Simulation summary

compound  symmetry  system  theory  result
tetragonal Al<sub>2</sub>ZnSe<sub>4</sub>  I-42m, tetragonal  (110)-plane biaxial strain: -2%  DFT (PBEsol)  lowest ω<sub>opt</sub>(Γ) (< 0 if imaginary) 84.03 cm^-1
YZr3  P4/mmm  -  r2SCAN meta-GGA  computed energy band gap 0.00 eV
monoclinic Ca<sub>2</sub>Sr<sub>2</sub>IBr<sub>7</sub>  Cm, monoclinic  -  PET-OMat-S+D3(BJ) (machine-learned potential)  lowest ω<sub>opt</sub>(Γ) (< 0 if imaginary) 25.69 cm^-1
tetragonal MgRuSc<sub>2</sub>  P4/mmm, tetragonal  under 1.5 GPa pressure  AM05  computed energy band gap 0.00 eV
tetragonal Pt<sub>3</sub>Ti<sub>2</sub>Mg  P4/mmm, tetragonal  -  r2SCAN meta-GGA  lowest ω<sub>opt</sub>(Γ) (< 0 if imaginary) 64.78 cm^-1
ZrPtNi4  F-43m  at 5 GPa  EAM (force field)  volume per atom 12.4 Å³ per atom
rhombohedral Zr<sub>3</sub>Si<sub>3</sub>N<sub>8</sub>  R-3m, rhombohedral  -  TASK  computed energy band gap 1.87 eV
rhombohedral Hg<sub>3</sub>Mg<sub>2</sub>STe<sub>4</sub>  R3m, rhombohedral  -  PET-OMat-S (machine-learned potential)  bulk modulus B<sub>0</sub> 35 GPa